DFT results

NaSrRu8O16 (P4/m) by r2SCAN => cell volume per atom 10.7 Å3/atom
Y₄NiAs (P2₁/m, no. 11) by r2SCAN => heat of formation -0.65 eV atom⁻¹
KCuGaF₆ (P-42₁m, no. 113), element: Cu by PBEsol+U+V => mean U_LR 9.10 eV, average intersite interaction V with the ligands from linear-response theory 1.17 eV, PBEsol+U+V d-orbital weight at the VBM 2 %
UPtAs (P-3m1, no. 164) by r2SCAN => mass density 13.34 g/cm3, energy above the convex hull of competing phases -17 meV per atom, E_coh 5.68 eV atom⁻¹, total DOS at the Fermi energy 0.63 per eV per atom
Sr₂LaBiO₆ (P2₁/c, no. 14) by r2SCAN => cell volume per atom 15.9 Å3/atom
ZrMn₂Si₂ (I4/mmm, no. 139), transition: Curie by PBE linear response, Monte Carlo => linear-response Curie temperature TC 480 K
thallium(I) oxide (Fm-3m, no. 225) by PBE => heat of formation -0.24 eV atom⁻¹ [observed: Tl2O (R-3m): formation enthalpy -42.7 kcal/mol (298 K)]
Na2Mg(CO3)2 (R-3) by r2SCAN => mass density 2.77 g/cm3, E_coh 5.32 eV atom⁻¹ [observed: density 2.733 g/cm³ (eitelite, calculated from X-ray cell)]